Computed values

With DFT (LDA), we obtain for Ag₄InGaO₈ (space group I4̄) (remark: doubtful: it includes the strain energy of another functional's geometry) an E_mix (ref. Ag₂InO₄ and Ag₂GaO₄, both I41/a) of 12.34 meV per atom.